DFT results

tau-MnAl (P4/mmm), As substituting for Al, 1 in 16; r²SCAN+rVV10 (remark: doubtful); net spin magnetisation per cell: 42.37 Bohr magnetons
GaRh₂LaGe (I4mm, #107), neutral Ga_Ge defect, 25-atom host supercell, chemical potentials taken from the elemental phases; GGA-PBEsol; E_f: 0.4 eV
Pd₇CaTa₈ (Amm2, #38), dopants on mutually distant sites; r²SCAN; pairwise interaction energy ΔE_int (positive = repulsive): -0.577 eV
SrCa8Mg4 (I4/mmm); optB88-vdW (remark: doubtful: it includes the strain energy of another functional's geometry); ΔHf: 0.0 eV per atom
Sn₂PtSc₆ (P31m, #157), neutral V_Sc defect (13-fold site), 27-atom host supercell, chemical potentials taken from the elemental phases; r²SCAN-L (remark: doubtful: it includes the strain energy of another functional's geometry); E_f: 1.6 eV
ZrTi3Pt4Si4 (Pm), neutral Zr-on-Pt antisite (site 2 of 4), 24-atom cell, from the pure elements; r²SCAN; E_f: 2.7 eV
BiSnSbTe₄, neutral Te_Sb defect in a sheet, 28-atom host supercell, chemical potentials taken from the elemental phases; r²SCAN+D3(BJ)-ATM (remark: doubtful: it includes the strain energy of another functional's geometry); E_f: 1.1 eV
Ge2Si9C (Cm), neutral Si-on-Ge antisite (site 1 of 2), 48-atom cell, from the pure elements; GGA-PBEsol (remark: doubtful: the cell isn't fully relaxed); E_f: -0.2 eV
IrSr₂, (110)-cut slab, ca. 8 Å thick, outermost iridium exchanged for cobalt; rev-vdW-DF2; total magnetic moment per atom: 0.3 μB/atom
Nb₃Ta₂CN₄ (P6̄m2, #187), B_N defect (next to 3 Nb and 3 Ta), sublattice concentration 1/16; SevenNet-0 (machine-learned potential); substitution energy E_sub: 2.2 eV
Mo₄V (R3̄m, #166), Zr_V defect, sublattice concentration 1/7; r²SCAN; cell parameter a: 4.429 Å; cell length c: 13.55 Å; ⟨d⟩ from the doped site to its 8 NNs: 2.773 Å; per-atom volume change ΔV/V0: 1.458 %
Ni₂Ti₃ (P4/mmm, #123); PET-OMat-S (machine-learned potential); Hill-averaged shear modulus GH: 38.71 GPa; Young's modulus (Voigt–Reuss–Hill average): 106.2 GPa; single-crystal elastic constant C11: 172.0 GPa; single-crystal elastic constant C12: 115.8 GPa; single-crystal elastic constant C13: 123.7 GPa; single-crystal elastic constant C33: 167.2 GPa
Ga₂In₃P₃Sb₂ (Cm, #8); r²SCAN; electron band mass: 0.05 m_e
SnCaGe₃O₉ (C2, #5); r²SCAN; V/N: 13 Å^3/atom
ZnSn₄MgO₆ (Cm, #8), free-standing 2D crystal, number of layers: 1; MS0 (remark: doubtful); electron affinity: 2.6 eV
SrCaAs2P4 (P1); GGA-PBEsol; Hill-averaged shear modulus GH: 27.94 GPa; Young's modulus (Voigt–Reuss–Hill average): 70.95 GPa; maximum zone-centre phonon frequency ω_max of the modelled cell: 443.5 cm-1; mixing enthalpy with respect to P1̄ CaAsP₂ and P1̄ SrAsP₂: 6.652 meV atom⁻¹; Voigt-Reuss-Hill Poisson ratio ν_VRH: 0.270; longitudinal sound velocity vl (polycrystalline): 4.823 km/s